First-principles data

MACE-MPA-0+D3(BJ) (machine-learned potential) predicts that SrKTlO2 (C2/m, No. 12) has a bulk elastic modulus of 36 GPa.
GGA-PBEsol gives Fr2PbCl4 (I4/mmm) a bulk elastic modulus of 19 GPa.
PET-MAD-S 1.6 (machine-learned potential) predicts that CsRbCd2P2 (P4mm) has a bulk elastic modulus of 24 GPa.
PET-MAD-S 1.6 (machine-learned potential) gives TaW2N3 (Cm, No. 8) a bulk elastic modulus of 306 GPa.
GGA-PBEsol predicts that MgZn3S3Te (Amm2, No. 38) has a bulk elastic modulus of 64 GPa.
PET-MAD-S 1.6 (machine-learned potential) predicts that Pt6Cd3Ag (Pm) has a bulk elastic modulus of 157 GPa.
GGA-PBEsol gives Pb2AlNbO6 (I4/m, No. 87) a bulk elastic modulus of 185 GPa.
GGA-PBEsol gives MgCu2SiTe3Se (Cm, No. 8) a bulk elastic modulus of 57 GPa.
GGA-PBEsol gives beta-Bi2Pd a bulk elastic modulus of 67 GPa.
PET-MAD-S 1.6 (machine-learned potential) predicts that Li2LuYSe4 (P2/m) has a bulk elastic modulus of 44 GPa.
PET-OMAD-S (machine-learned potential) predicts that LiCaRuGa3 (R3m, No. 160) has a bulk elastic modulus of 82 GPa.
PET-OMat-S (machine-learned potential) predicts that BaNiCuSi (P-6m2) has a bulk elastic modulus of 65 GPa.
N12 gives Li2AlCoO4 (P2/m, No. 10) a bulk elastic modulus of 161 GPa.
GGA-PBEsol gives HfCu4Pt (F-43m, No. 216) a bulk elastic modulus of 196 GPa.
PET-MAD-S 1.6 (machine-learned potential) gives LiCu2BiS4 (I-42m) a bulk elastic modulus of 53 GPa.
GGA-PBEsol gives CsCdSb (P4/nmm) a bulk elastic modulus of 19 GPa.